Computed values

We ran r2SCAN on NiCu$_{4}$Si$_{2}$S$_{7}$ [P1] and found that its 24 component of the elastic stiffness tensor in Voigt notation is -12.9 GPa, its 25 component of the elastic stiffness tensor in Voigt notation is -3.2 GPa, its 26 component of the elastic stiffness tensor in Voigt notation is -3.4 GPa, its 34 component of the elastic stiffness tensor in Voigt notation is 12.7 GPa, its 35 component of the elastic stiffness tensor in Voigt notation is 0.0 GPa and its 36 component of the elastic stiffness tensor in Voigt notation is 3.9 GPa. We ran r2SCAN on Zr4Pt2O [Fd-3m] and found that its Fermi-level density of states is 0.81 per eV per atom. When GaC$_{5}$NH$_{5}$I$_{3}$ [P$\bar{1}$] is calculated with r2SCAN+rVV10, the energy separation ΔE to the next valence band is 0.01 eV. When PtPd$_{4}$MnAs [P4/mmm] is calculated with r2SCAN, the unscreened Drude ħω_p is 4.64 eV, the lowest principal unscreened plasma frequency is 4.41 eV, the localized surface plasmon resonance quality factor −ε$_{1}$/ε$_{2}$ at 633 nm is 0.21, the percentage of solar radiation absorbed by an opaque slab is 39 %, the visible light transmittance of a 10 nm film is 20 % and the hyperbolic spectral bandwidth Δ(ħω) is 0.00 eV.